DFT results

[DFT-LDA] perovskite cell of 8 CaTiO3 units with co-substitution of 1 Ca by Y and 1 Ti by Al, single SQS, zero stress, space group P1, pseudocubic axes with a ≤ b ≤ c (remark: not checked against measurements; the cell is polar, so this may be a frozen ferroelectric's response; includes local shifts around the defects): point-charge polarization with formal ionic charges = 4.6 μC cm⁻²